Simulation summary

interstitial carbon close to the interface of SiO2 with the (11-20) face of 4H-SiC (1.3 Å into the amorphous SiO2 from interface 2, bonded to 1 C + 1 H + 1 O + 1 Si at charge +2, bonded to 1 O + 2 Si at charge -2) was studied in HSE06 hybrid DFT (remark: one site in one model; a metastable level; the defect moves or rebonds away from this site; this method missed its lab check; includes rebonding), where its fixed-geometry +2 → +1 level above the valence-band edge of 4H-SiC equals 2.27 eV, its reorganisation energy released in charge state +1 after vertical charge transition from +2 equals 1.02 eV and its configuration-coordinate difference ΔQ between the +2 and +1 charge states equals 11.1 amu^½ Å.